C$_{4}$MoSiW$_{2}$ (space group #156), -3% (0001) biaxial strain, out-of-plane dimension fixed by r²SCAN -> average DOS within approximately ±0.4 eV of the Fermi level 0.452 states/eV per atom, mean in-plane stress (negative in compression) -17.58 GPa
C$_{2}$CuN$_{2}$Se$_{2}$ (space group #12) by rVV10 -> average DOS within approximately ±0.4 eV of the Fermi level 0.287 states/eV per atom, spin polarization near E$_{F}$ -1.34 %, maximum local spin moment 0.143 μB
As$_{2}$Ba$_{2}$MnO$_{2}$Zn$_{2}$ (space group #139), in the ferromagnetic phase by r²SCAN -> average DOS within approximately ±0.4 eV of the Fermi level 0.071 states/eV per atom, spin polarization near E$_{F}$ 11.99 %, maximum local spin moment 4.339 μB
NbS$_{2}$ (space group #205) by rVV10 -> average DOS within approximately ±0.4 eV of the Fermi level 1.050 states/eV per atom, G$_{Hill}$ 33.94 GPa, Hill-averaged Young's modulus 92.80 GPa, ΔE (vs. R3m phase) 353.4 meV per atom, VRH Poisson's ratio 0.367, isotropic aggregate V$_{P}$ 5.999 km s⁻¹